At the r²SCAN level, Li2CaNbF8 in I-4 shows a ⟨V_Bader⟩(Li) of 3.1 Å^3, a ⟨V_Bader⟩(Ca) of 10.9 Å^3, a ⟨V_Bader⟩(Nb) of 9.8 Å^3 and a ⟨V_Bader⟩(F) of 13.4 Å^3.

According to r²SCAN, monoclinic Co4GeAs3 in Pm, monoclinic has a saturation magnetization of 0.054 T and an electron spin polarisation at ε_F of 49 %.

At the r²SCAN level, tetragonal SnZr5Ge2 in I4/mcm, tetragonal shows a density of states at the Fermi energy including spin-orbit interaction of 0.88 per eV per atom.

According to r²SCAN, tetragonal Ni2MnNb in P4/mmm, tetragonal has an absorption cross section per unit volume of a small sphere in water from 400 to 700 nm of 8.4 μm²/μm³ and an absorption cross section per unit volume of a small sphere in water from 700 to 1350 nm of 3.2 μm²/μm³.

According to r2SCAN+rVV10, AuF in Pnma has a Re(ε) at 633 nm of 6.5 and an imaginary part of the dielectric function at 633 nm of 9.2.

According to r2SCAN+rVV10, rhombohedral GdH2Cl in R-3m, rhombohedral has an energy offset ΔE to the next same-spin valence band of 1.58 eV.

At the r2SCAN shifted to the HSE06 gap level, monoclinic Rb2PF8 in C2/m, monoclinic shows a n_∞ of 1.37, a high-frequency dielectric constant of 1.88, a 589 nm refractive index of 1.38, a Δn (long-wavelength limit) of 0.131, a refractive-index anisotropy at 589 nm of 0.154 and an Abbe number of 43.

According to r²SCAN, δ-Ga has a ⟨V_Bader⟩(Ga) of 18.2 Å^3.

According to r²SCAN, tetragonal Pt5Mg2B in I4mm, tetragonal has an interband part of Im ε(ω) at a photon energy of 0.5 eV of 60, an interband part of Im ε(ω) at a photon energy of 0.75 eV of 23, an interband part of Im ε(ω) at a photon energy of 1 eV of 37, an interband part of Im ε(ω) at a photon energy of 1.25 eV of 38, an interband part of Im ε(ω) at a photon energy of 1.5 eV of 27 and an interband part of Im ε(ω) at a photon energy of 2 eV of 24.

According to r2SCAN+rVV10, tetragonal GaAg2TlSe4 in I-4, tetragonal has an E_form of -0.36 eV per atom.

At the r²SCAN level, orthorhombic Pd9Hf5P7 in Amm2, orthorhombic shows an E_form of -0.94 eV per atom.

According to r2SCAN+U+rVV10 shifted to the HSE06 gap, triclinic Sn2MnBaF8 in P-1, triclinic has a refractive index at 589 nm in a direction 14° from the b axis of 1.74, a refractive index at 589 nm in a direction 22° from the a axis of 1.75 and a principal refractive index at 589 nm (axis inclined 3° to c) of 1.83.

According to r²SCAN, tetragonal Al4GaCu3Sr2 in P-4m2, tetragonal has a lightness in the CIE L*a*b* color space of 84, an a* (CIELAB colour) of -4, a b* (CIELAB color) of 13 and a C* (CIELAB color) of 13.

At the r²SCAN level, rhombohedral IrFe6Ge in R-3m, rhombohedral shows a density of states at the Fermi energy including spin-orbit interaction of 0.62 per eV per atom.

According to r²SCAN, Heusler InCu2Dy has an interband part of Im ε(ω) at a photon energy of 0.5 eV of 16, an interband part of Im ε(ω) at a photon energy of 0.75 eV of 21, an interband part of Im ε(ω) at a photon energy of 1 eV of 27, an interband part of Im ε(ω) at a photon energy of 1.25 eV of 23, an interband part of Im ε(ω) at a photon energy of 1.5 eV of 19 and an interband part of Im ε(ω) at a photon energy of 2 eV of 16.

At the r2SCAN+U level, tetragonal RuFeSr3O7 in I4mm, tetragonal shows a fractional change in magnetic moment per fractional change in volume of 0.42 and a B of 118 GPa.